In experiments on the (10-10) surface of ZnO (P63mc), the electron affinity is 4.6 eV (single crystal, (10-10) face, sputtered and annealed, extrapolated to time zero after annealing, ARUPS). Within PBE0@PBE, a (10-10) slab of wurtzite ZnO [P63mc] (11.4 Å thin film) is found to have a CBM depth below vacuum of 4.53 eV.
A (010) slab of PdPtGeSi [Pmc21] (6.1 Å thin film) was studied in PW91, where its electronic density of states near the Fermi level (within about 0.2 eV) equals 0.417 states/eV per atom.
Within DFT-r2SCAN, the Ga_Si defect (site 2 of 3) in AlTi4Si3 [Pm] (Ga doping level: 16.7%) is found to have a lattice parameter along the a axis of 5.083 Å, a length of lattice vector b of 3.657 Å, a lattice constant c of 6.660 Å, a ⟨d⟩ from the doped site to its 9 NNs of 2.624 Å and an atomic volume change ΔΩ/Ω_0 of 1.335 %.
Within DFT-PBEsol, NiCoSi4 [I41/amd] is found to have an average volume per atom of 12.6 A^3/atom.
Within HSE06@PBE, a (0001) slab of ordered Si0.5Ge0.5 [R-3m] (film thickness: 6.4 Å, termination: H) is found to have a CBM depth below vacuum of 2.99 eV.
RbFeMo2O8 [P-3m1] was studied in DFT (LDA), where its average volume per atom equals 15.5 A^3/atom.
A (0001) slab of hematite (Fe2O3) (8.8 Å thin film) was studied in DFT-r2SCAN (remark: doubtful: two programs disagree under PBEsol), where its largest local magnetic moment (spin contribution) equals 4.136 Bohr magnetons.
Within DFT-PBE, a (010) slab of ordered Sn0.5Ge0.5O2 (thickness t ≈ 7 Å (ordered-cell indices), S substitution at the outermost O sites) is found to have an electronic density of states near the Fermi level (within about 0.2 eV) of 0.060 states/eV per atom.